Calculated properties

RPBE//rev-vdW-DF2 run on surface reaction CH2N* → CH2* + N* on the Ni-terminated δ-Ni2Si(100) surface (axes b < a < c) (remark: not checked against measurements) finished: reaction energy (each species adsorbed separately) = 0.74 eV
optB88-vdW//rev-vdW-DF2 run on the reaction CNH2* → NH2* + C* on Al-terminated Al3Ta(110) (remark: not checked against measurements) finished: reaction energy (each species adsorbed separately) = -0.75 eV
rev-vdW-DF2 run on the reaction cyclo[C(CH3)(O)CHCHCHCH]* → (MeCp)* + O* on Rh(211) (remark: not checked against measurements) finished: reaction energy (each species adsorbed separately) = -0.91 eV
RPBE//rev-vdW-DF2 run on the reaction CH2NH* → CH2N* + H* on Hf/N-terminated HfN(100) (remark: not checked against measurements; the program warned about an electronic state) finished: reaction energy (each species adsorbed separately) = 0.14 eV
rev-vdW-DF2 run on surface reaction CCHOH(ads) + O(ads) → CCHO(ads) + OH(ads) on Ru(0001) (remark: not checked against measurements) finished: reaction energy (each species adsorbed separately) = 0.56 eV
HSE06-D3(BJ)//r²SCAN+rVV10 with a ωB97M-V cluster correction run on H/Si(111) at a coverage of one H on every top-layer Si atom, etch step (*Si)Si(OH)3 + H2O(g) → *SiH + Si(OH)4(g) (H2O breaking the last Si-Si back bond; once the site has reacted with 2 H2O), 1.15 nm² surface cell (remark: not checked against measurements; may include the relief of strain in an etched pit) finished: reaction energy (from the separated reactants to the separated products) = -1.45 eV, reaction energy (from the separated reactants to the adsorbed products, before desorption) = -1.92 eV, desorption energy of the gaseous product = 0.48 eV
RPBE//rev-vdW-DF2 run on elementary step *MoOCl4 + *BH2 → *MoOCl3 + *BH2Cl on the Mo(110) surface (remark: this method puts whole depositions too far uphill) finished: reaction energy (each species adsorbed separately) = -0.06 eV
rev-vdW-DF2 run on reaction CoO(tmeda)* → Co(tmeda)* + O* on Co(0001), tmeda: tetramethylethylenediamine (remark: this method puts whole depositions too far uphill) finished: reaction energy (each species adsorbed separately) = -0.07 eV